Formula & Space group & Case & Method & Density of states within about 0.2 eV of the Fermi level [states/eV per atom] \\
\hline
cubic RuAl (ruthenium aluminide) & P213 & on the lattice of PtAl & r2SCAN meta-GGA & 0.775 \\
hexagonal calcium platinum germanide (CaPtGe) & P63/mmc & - & DFT-LDA & 0.561 \\